First-principles data

Within LDA, Pd3NbMg2 (110) in P4/mmm (4.1 Å film) is found to have a theoretical band gap of 0.00 eV.
Within HSE12s, Al6Cu3Mn (11-20) in P3m1 (4.1 Å film) is found to have a theoretical band gap of 0.00 eV.
Pt3Ti2 in Cmcm was studied in HSE12, where its theoretical band gap equals 0.00 eV.
Cu5Ta in P4/mmm was studied in r²SCAN, where its theoretical band gap equals 0.00 eV.
Pd6Ca2As3 (10-10) in P-62m (18.9 Å film) was studied in HSE, where its theoretical band gap equals 0.00 eV.
Within GW (G0W0@PBEsol), Sr2CaP4 in Fdd2 is found to have a theoretical band gap of 1.51 eV.
Within LDA, Bi2OSF2 (110) in Pmc21 (6.9 Å film) is found to have a theoretical band gap of 2.30 eV.
Within GGA-PBEsol, Pd2Ca3 (101) in P4/mbm (14.5 Å film) is found to have a theoretical band gap of 0.00 eV.
Ga2In2Mg7 in C2/m was studied in r²SCAN, where its theoretical band gap equals 0.00 eV.
A (101)-oriented film of MoW2 (about 12 Å thick ({310} on the underlying cubic axes), with V for the outermost W) was studied in r²SCAN, where its theoretical band gap equals 0.00 eV.
The (010) surface of Hf2NbVN4 in Cm (6.2 Å film) was studied in HSE, where its theoretical band gap equals 0.00 eV.
Within HSEsol, CuYCd in P-62m is found to have a theoretical band gap of 0.00 eV.
Within HISS, Zn2AuLa3 in P4/mmm is found to have a theoretical band gap of 0.00 eV.
GaIn2Al3Se6 in Cm was studied in HSE06+D3, where its theoretical band gap equals 2.06 eV.
PbZr2SrBa2O9 in P-3m1 was studied in HSE, where its theoretical band gap equals 4.67 eV.
Ru4Zr3Mg in C2/m was studied in r²SCAN, where its theoretical band gap equals 0.00 eV.
Within HISS, SnGe3 (001) in Cmcm (6.3 Å film, hydrogen-capped) is found to have a theoretical band gap of 1.96 eV.
Within HSE, C11b PdTi2 is found to have a theoretical band gap of 0.00 eV.
Within HISS, a (001)-oriented film of AuY5Te4 (about 9 Å thick (on the ordered crystal's own axes)) is found to have a theoretical band gap of 0.00 eV.
Within HSE, the (010) surface of aluminium niobate (AlNbO4) in P21212 (4.9 Å film) is found to have a theoretical band gap of 4.18 eV.
The (100) surface of SrTe2 in I4/mcm (6.9 Å film) was studied in r²SCAN, where its theoretical band gap equals 1.56 eV.
The (001) surface of potassium dichloroiodate(I) (KICl2) in C2/c (4.3 Å film) was studied in SG4, where its theoretical band gap equals 2.71 eV.
The (110) surface of Nb3Ag2 in I4/mmm (4.7 Å film) was studied in r²SCAN, where its theoretical band gap equals 0.00 eV.
AlGa2CuSr in I-4m2 was studied in WC, where its theoretical band gap equals 0.00 eV.
Within HSE, the (11-20) surface of CsMnVCl6 in P312 (9.5 Å film) is found to have a theoretical band gap of 2.33 eV.
Within HSE06+D3(BJ), Mn2NbS6 in C2/m is found to have a theoretical band gap of 0.00 eV.
Al2InP2As (10-10) in P63mc (6.9 Å film) was studied in HISS, where its theoretical band gap equals 1.89 eV.
NiCu4Pt2Rh in I4/mmm was studied in r2SCAN+rVV10, where its theoretical band gap equals 0.00 eV.
When bulk AgGaS2 (I-42d) is measured, the band gap is 2.56 eV. The (100) surface of silver thiogallate (AgGaS2) in Pmn21 (3.9 Å film) was studied in HSE, where its theoretical band gap equals 3.13 eV.
Within B1WC, InScGaN3 in Cc is found to have a theoretical band gap of 2.91 eV.
Ba3Si2GeO9 in R-3m was studied in HSE, where its theoretical band gap equals 5.40 eV.
BeZnSnGeP4 in I-4 was studied in HSE, where its theoretical band gap equals 1.73 eV.